{"formula": "HfZrO4 (hafnium zirconate)", "sg": "#65", "case": "P on the O site (P(O)), site 4g, first coordination shell of 1 Hf and 2 Zr, d_avg = 2.10 Å", "xc": "DFT-r2SCAN", "Bader charge on P for defect charge state q = +7 [e]": 3.88}
{"formula": "amorphous In-Ga-Zn oxide (In:Ga:Zn = 1:3:2)", "case": "O atom (neighbours Ga at 1.88 Å (which has 4 O), Zn at 1.97 Å (4 O), In at 2.22 Å (6 O), Ga at 2.26 Å (5 O); 3.1 Å from the defect) at an O vacancy holding two H (charge 0; as two H on metals; the missing O was bonded to 2 Ga and 2 Zn; nearest metals Zn at 1.9 Å, Ga at 2.0 Å, Ga at 2.1 Å, Zn at 2.4 Å and Zn at 3.4 Å)", "xc": "DFT-r2SCAN", "remark": "not checked against measurements; a learned potential made the glass; with the core hole its sign may differ", "initial-state ΔBE(O 1s) vs. the O mean in the defect-free film [eV]": 0.20, "initial-state oxygen 1s core-electron binding energy minus that of the same atom without the defect [eV]": 0.32}
{"formula": "thermal ALD Mo5Si3 on an Si-terminated Mo5Si3 (110) substrate, with a Cp2MoH2 dose followed by a Si3H8 dose", "case": "doses: 10 Pa for 2 s then 100 Pa for 10 s, with 5 s purges", "xc": "a mean-field microkinetic model on optB88-vdW//rev-vdW-DF2 (worse than guessing on published processes)", "remark": "this model missed its lab check; the model has no sink for the precursor's carbon, so any that stays limits growth; no growth of Mo5Si3, with solid SiC favoured; that may be false, as this functional puts deposition too far uphill", "net Mo GPC at 100 °C [atoms/nm²]": 0.00, "net Si GPC at 100 °C [atoms/nm²]": 0.00, "net Mo GPC at 200 °C [atoms/nm²]": 0.00, "net Si GPC at 200 °C [atoms/nm²]": 0.00, "net Mo GPC at 300 °C [atoms/nm²]": 0.00, "net Si GPC at 300 °C [atoms/nm²]": 0.00}
{"formula": "bimolecular gas-phase addition step HF + RuO4 → RuO3(OH)F", "xc": "transition-state theory with Eckart tunneling on ωB97M-V//ωB97X-D3(BJ)", "remark": "not checked against measurements; may be far slower at low pressure", "log10(k∞/cm³ molecule⁻¹ s⁻¹) at 100 °C": -27.3, "log10(k∞/cm³ molecule⁻¹ s⁻¹) at 200 °C": -24.2, "log10(k∞/cm³ molecule⁻¹ s⁻¹) at 300 °C": -22.1, "log10(k∞/cm³ molecule⁻¹ s⁻¹) at 400 °C": -20.6}
{"formula": "the reaction Ir(C2H4)2(acac)* → Ir(C2H4)2* + acac* on Ir(211) precovered with 7.7 NH per nm²", "case": "1.82 nm² cell, acac: acetylacetonate", "xc": "optB88-vdW//rev-vdW-DF2", "remark": "the same calculation in rev-vdW-DF2 missed its lab check on clean surfaces' barriers; the barrier may be far too high, as the path may not begin at the reactant's lowest pose; DFT didn't follow the whole path", "forward activation barrier from the adsorbed reactant [eV]": 1.21, "apparent activation barrier, referenced to the gas-phase reactant [eV]": -0.47}
{"formula": "interstitially incorporated Ge in amorphous In2O3", "case": "Fermi energy at midgap", "xc": "r2SCAN+rVV10 on r2SCAN geometries", "remark": "not checked against measurements; a learned potential made the glass; the cell was lower at charge +3, which isn't counted", "minimum-energy charge state q [e]": 4}
{"formula": "MgO (magnesium monoxide)", "case": "F on the O site next to N on the O site (F(O)–N(O)), charge state 0", "xc": "DFT-r2SCAN", "remark": "such values missed their lab check, which had only other elements; the frozen core may make Mg's shifts 10 to 20% too large", "mean initial-state Mg 2p binding energy shift of 2 atoms at 1.5 Å from the defect centre, relative to the pristine crystal [eV]": -0.25, "initial-state ΔEB(Mg 2p) w.r.t. perfect crystal (avg. of 2 atoms at r = 2.6 Å from defect center, lower-valued of 2 site types at this r) [eV]": -0.57, "Mg 2p BE(defective) − BE(pristine), initial state only, 2-atom mean for the higher-valued of 2 kinds of site at 2.6 Å from the defect centre [eV]": 0.38, "mean initial-state Mg 2p binding energy shift of 2 atoms at 3.3 Å from the defect centre, relative to the pristine crystal [eV]": -0.51, "mean initial-state Mg 2p binding energy shift of 2 atoms at 3.4 Å from the defect centre, relative to the pristine crystal [eV]": 0.38}
{"formula": "[Ta(C3H2O4)(C3H3O4)(OH)3]⁻ in aqueous solution", "case": "distorted octahedral, singlet, ligand bound by 3 carboxyl O, protonated at carboxyl O; ligand, in any protonation state: malonate", "xc": "B3LYP-D4/C-PCM with no outer waters", "maximum harmonic frequency ω_max [cm⁻¹]": 3816}
{"formula": "amorphous In-Ga-Zn-O (In:Ga:Zn = 5:1:6)", "case": "In atom (neighbours O at 2.09, 2.15, 2.21, 2.22, 2.24 and 2.63 Å; nearest metal Zn at 3.13 Å; 5.18 Å from the defect) at an O vacancy holding one H (charge 0; as H on metal; the missing O was bonded to 1 In, 1 Ga and 2 Zn; nearest metals Ga at 1.6 Å, In at 2.0 Å, Zn at 2.6 Å, Zn at 2.7 Å and Zn at 2.7 Å)", "xc": "DFT-r2SCAN", "remark": "a learned potential made the glass; it may ionize in a larger cell; this form is never the stable one in HSE06", "l = 0 component of the spin population in the atom's PAW augmentation sphere [electrons]": 0.005, "p-orbital spin population in the atom's PAW sphere [electrons]": 0.002, "local d spin magnetization in the PAW sphere [electrons]": 0.001}
{"formula": "interstitial O near the interface of SiO2 on Si0.5Ge0.5(001) strained to Si", "case": "0.9 Å into the Si0.5Ge0.5 from interface 2, bonded to 1 Ge + 1 Si at charge 0, bonded to 2 Si at charge -2", "xc": "DFT-HSE06", "remark": "one site in one model; one charge is only metastable; its rebonding leaves an atom further out short of a bond; its depth differs with its charge; this method missed its lab check", "trap energy ET − EV for the 0/-1 transition, with respect to the Si0.5Ge0.5 valence band [eV]": 1.61, "(0/-1) charge transition level below the CBM of Si0.5Ge0.5 [eV]": -0.88, "Et − Ev (0/-1), a-SiO2 [eV]": 6.29, "trap depth below the conduction band of amorphous SiO2, 0/-1 transition [eV]": 1.18, "trap energy ET − EV for the 0/-2 transition, with respect to the Si0.5Ge0.5 valence band [eV]": 1.23, "(0/-2) charge transition level below the CBM of Si0.5Ge0.5 [eV]": -0.49}
{"formula": "reaction TiCpCl3* + H* → TiCpCl2* + HCl* on Si-terminated TiSi(210) (axes b < c < a)", "xc": "optB88-vdW//rev-vdW-DF2", "remark": "this method puts whole depositions too far uphill", "reaction energy with each species adsorbed separately [eV]": 0.83}
{"formula": "hexagonal lanthanum sesquioxide", "case": "C on the O site (C(O)), total magnetic moment 1 μB for q = +1 and 2 μB for q = 0, metastable configuration at q = +1", "xc": "DFT-HSE06", "remark": "one charge is never the lowest (negative U); a lower electronic state was found; the host also self-traps holes; such energies were too low in their lab check", "vertical emission energy for radiative hole capture at charge state 0 [eV]": 0.98, "optical ionization energy (vertical) for hole detrapping from charge +1 [eV]": 2.51}
{"formula": "gas-phase reaction Hf(CH3)2Cp2 + Si(OH)3(Si(OH)3) → Hf(Si(OH)3)(CH3)2Cp + Si(OH)3(cyclo[CHCHCHCHCH])", "case": "second reactant: a molecular model of an oxygen vacancy, which is an Si-Si bond; surface modeled: silica", "xc": "ωB97M-V//ωB97X-D3(BJ)", "remark": "not checked against measurements; the new group bends back onto the metal, which a surface may not allow", "enthalpy change of the reaction at 298 K [kJ mol⁻¹]": 153.6, "reaction Gibbs energy ΔrG at 100 °C and 1 bar [kJ mol⁻¹]": 141.6, "reaction Gibbs energy ΔrG at 200 °C and 1 bar [kJ mol⁻¹]": 138.7, "reaction Gibbs energy ΔrG at 300 °C and 1 bar [kJ mol⁻¹]": 135.7, "reaction Gibbs energy ΔrG at 400 °C and 1 bar [kJ mol⁻¹]": 132.7}
{"formula": "one Pb atom on free-standing single-layer h-BN from which one hexagonal ring of six atoms is removed", "case": "adsorption geometry, 66-atom sheet under periodic boundary conditions", "xc": "HSE06+rVV10 on r2SCAN+rVV10 geometries", "HOMO level, with the atom-side vacuum level as zero [eV]": -5.58, "LUMO energy relative to the vacuum level on the atom's side [eV]": -3.18}
{"formula": "gaseous In(OH)(Me-amd)2", "case": "name: bis(N,N'-dimethylacetamidinato)(hydroxo)indium", "xc": "binary-encounter-Bethe (BEB) theory on G0W0 levels//ωB97X-D3(BJ)", "remark": "this method missed its lab check", "maximum total ionisation cross section by electron impact [Å²]": 38.7}
{"formula": "interstitial Cl in amorphous In2O3", "case": "Fermi level at the conduction band minimum, against ½Cl2", "xc": "DD-PBE0", "remark": "a learned potential made the glass; not checked against measurements", "formation energy standard deviation among defect sites, charge -1 [eV]": 0.37}
{"formula": "SiO2/GaN(1-100)", "case": "Si atom (bonded to 4 O at 1.60 to 1.75 Å; 2.7 Å from the defect's centre; 2.7 Å into the amorphous SiO2 from the interface) at an O vacancy (charge +2; 4.3 Å into the amorphous SiO2 from the interface) in a stack", "xc": "r2SCAN ΔSCF on HSE06 geometries", "remark": "atoms' shifts narrowly missed their lab check; one small model of the interface; the frozen core made Si's shifts 12% too large in test molecules", "Si 2p core-electron binding energy shift (ΔCEBE), zeroed at the interior average of the amorphous SiO2 film without the defect [eV]": 1.52}
{"formula": "N2O(ads) → N2(ads) + O(ads) on Ru(0001) with 1.3 nm⁻² of preadsorbed hexafluoroacetylacetonate", "case": "1.59 nm² cell, hfac: hexafluoroacetylacetonate", "xc": "rev-vdW-DF2", "remark": "this method missed its lab check on clean surfaces' barriers; the clean surface's cell may differ in width", "change in transition-state energy from the clean surface, with both energies relative to the gas [eV]": 0.12}
{"formula": "AlN (aluminium nitride)", "case": "Y on the Al site (Y(Al)), N↑ − N↓ equivalent to 1 μB at q = +1 and 0 μB at q = 0", "xc": "DFT-HSE06", "remark": "such energies were too low in their lab check", "Eem^vert (e⁻ capture, initial q = +1) [eV]": 4.69, "optical ionization energy (vertical) for hole detrapping from charge +1 [eV]": 0.90}
{"formula": "gas-phase abstraction Rh(acac)(cod) + CH3 → Rh(cyclo[CH2CH2CHCHCH2CHCHCH])(acac) + CH4", "case": "acac: acetylacetonate, cod: 1,5-cyclooctadiene", "xc": "r2SCAN-D4//ωB97X-D3(BJ)", "remark": "the same calculation in ωB97M-V missed its lab check on transition metals' reaction enthalpies", "enthalpy change of the reaction at 298 K [kJ mol⁻¹]": -67.1}
{"formula": "monolayer AgScP2Se6 in the CuInP2S6 structure", "case": "upward-pointing dipole, relaxed from a polar starting structure", "xc": "r2SCAN+rVV10", "remark": "not checked against measurements; it has no polar well", "valence band maximum relative to the vacuum above (at M) [eV]": -5.928, "CB edge position (K point) vs. top vacuum level [eV]": -4.025}
{"formula": "BF3 adsorbed on hydroxylated wurtzite ZnO(0001) with 5.6 bridging OH per nm²", "case": "molecular adsorption, coverage 0.92 nm⁻²", "xc": "r2SCAN+rVV10", "remark": "the slab has an unscreened polarization field; a bond of the surface opens", "total Bader charge summed over the adsorbate atoms, net of nuclear charge [e]": -0.06, "adsorbate-induced shift of the vacuum level [eV]": 1.68}
{"formula": "monoclinic zirconium(IV) oxide", "case": "interstitial Zr (Zr(i)), N↑ − N↓ equivalent to 0 μB at q = +2 and 1 μB at q = +1", "xc": "DD-r2SCAN", "remark": "a lower electronic state was found; such values missed their lab check", "E_rel (q = +2, from the q = +1 geometry) [eV]": 0.77, "Huang–Rhys factor in charge state +2, starting from the geometry of charge state +1": 18, "effective phonon energy at charge +2, +2/+1 configuration coordinate [meV]": 34, "E_rel (q = +1, from the q = +2 geometry) [eV]": 0.75, "Huang–Rhys factor in charge state +1, starting from the geometry of charge state +2": 17, "effective phonon energy at charge +1, +2/+1 configuration coordinate [meV]": 34}
{"formula": "rutile titanium(IV) oxide", "case": "Au on the Ti site (Au(Ti)), total magnetic moment 1 μB for q = -2 and 0 μB for q = -3, metastable configuration at q = -2", "xc": "DFT-r2SCAN", "remark": "depends on the cell's size; a lower state was found", "generalised configuration coordinate offset ΔQ between the -2 and -3 charge states [amu^½ Å]": 1.81, "maximum atomic displacement between charge states -2 and -3 [Å]": 0.18}